DFT results

We ran PBEsol on HSE06 geometries on a substitutional Co impurity at the Ga site (Co_Ga) in beta-gallium oxide (C2/m, #12) (charge -1, spin 3/2, on the Ga site with 6 O at a mean 2.00 Å, about Cs symmetry, nucleus: Ga with 4 O at 1.81 to 1.87 Å, 3.34 Å from the atom with the most spin, mean of 2 alike) (remark: the isotropic part lacks core polarization) and found that its isotropic hf interaction constant a of ⁶⁹Ga is 3.54 MHz and its axial hyperfine coupling constant b of ⁶⁹Ga (with A∥ = a + 2b) is 0.50 MHz.